Calculated properties

DFT (r2SCAN) run on PtCoO2 in No. 166, (0001) biaxial strain, ε = +4.5% (remark: doubtful) finished: electronic density of states near the Fermi level (within about 0.2 eV) = 0.094 states/eV per atom
DFT-PBEsol run on ZrGeSb in No. 129, fixed TiGeSb cell finished: electronic density of states near the Fermi level (within about 0.2 eV) = 0.290 states/eV per atom, intraband plasma frequency ωp (isotropic average) = 4.689 eV, in-plane Drude plasma frequency = 5.462 eV, Drude plasma frequency for light polarized along c = 2.507 eV, product of resistivity and electron mean free path, averaged over directions = 17.07 10⁻¹⁶ Ω m², in-plane ρ0 × λ (⊥ c) = 12.59 10⁻¹⁶ Ω m²
BLYP run on Pd2AuInSn in No. 156 finished: electronic density of states near the Fermi level (within about 0.2 eV) = 0.482 states/eV per atom
DFT (LDA) run on PbPtSeTe in No. 160 finished: electronic density of states near the Fermi level (within about 0.2 eV) = 0.418 states/eV per atom, avg. Fermi velocity vF = 7.376 10⁵ m/s